{"compound": "Cu", "space_group": "Fm-3m", "system": "cleavage through a sheet of interstitial B in the (111) plane, 4.52 B per nm² or 1 per 4 primitive cells of the plane, neutral cell, cut between atomic planes 2.06 Å apart, with B on the relaxed surface after cleaving", "method": "DFT-r2SCAN", "workfunction (of the face with B) [eV]": 4.66}
{"compound": "single pseudomorphic atomic layer of Mo on Ru(0001)", "method": "RPBE", "remark": "the added element's arrangement is assumed", "workfunction [eV]": 4.75}